Formula	Case	Method	Remark	Result
α-quartz silica	Zr$_{Si}$–O$_{i}$ complex, most stable geometry for each charge state	HSE06	the supercell may bias an open shell's anisotropy; not checked against measurements	change in charged-state formation energy at E$_{F}$ = VBM, q = -1, hydrostatic ΔV/V = -1.5% 102 meV; change in charged-state formation energy at E$_{F}$ = VBM, q = -1, hydrostatic ΔV/V = +1.5% -97 meV; strain-induced shift in formation energy under -2% in-plane biaxial strain on (001), q = -1, E$_{F}$ = E$_{VBM}$ 262 meV; strain-induced shift in formation energy under +2% in-plane biaxial strain on (001), q = -1, E$_{F}$ = E$_{VBM}$ -238 meV; formation enthalpy change of the defect in charge state -1 with uniaxial loading along [100] to -1% strain, preferred orientation, Fermi energy at the valence-band edge 14 meV; formation enthalpy change of the defect in charge state -1 with uniaxial loading along [100] to +1% strain, preferred orientation, Fermi energy at the valence-band edge -101 meV
clean (2×2)-reconstructed InP(111)A surface	reaction GaCl(g) → GaCl* (adsorption of a growth species), 1.80 nm² slab cell	HSE06-D3(BJ)//r2SCAN+rVV10	not checked against measurements	ΔE$_{ads}$ (negative when energetically favorable) -1.58 eV
reaction of H$_{3}$PO$_{4}$ with the zirconium silicate model compound ZrF$_{3}$-OSi(OH)$_{3}$ to break the Zr–O bond under aqueous conditions	3 extra explicit H2O, [etchant] = 1 M, incoming ligand coordinates to the metal first	ωB97M-V/SMD//B3LYP-D4	this method missed its lab check; includes the metal's uptake of water; the metal may hold too few waters; forms with a further bridge, which can be much lower, were left out	complexation free energy at 25 °C (reactant complex minus separated reactants) -69.2 kJ/mol; G$_{rel}$ of the 1st TS (forming Zr–O bond, 25 °C, zero at separated reactants) -43.3 kJ/mol; Gibbs free energy at 25 °C of intermediate Int1 (after the metal binds a new ligand other than water, before bond cleavage) referenced to the infinitely separated reactants -88.0 kJ/mol; ΔG(separated reactants → TS2) at 25 °C (H transfer) -76.0 kJ/mol; G(INT2) − G(separated reactants) at 25 °C (bond intact, new non-aqua ligand on the metal) -78.1 kJ/mol; TS3 free energy vs. free reactants (Zr-O bond rupture, 25 °C) -61.5 kJ/mol
rutile (titanium dioxide)	Os$_{Ti}$, charge +2, spin 1, about C2h symmetry, nucleus: Ti with 6 O at 1.84 to 2.09 Å, 3.05 Å from the atom with the most spin, mean of 2 alike	r2SCAN on HSE06 geometries	not checked against measurements	e²qQ/h of ⁴⁷Ti -14.2 MHz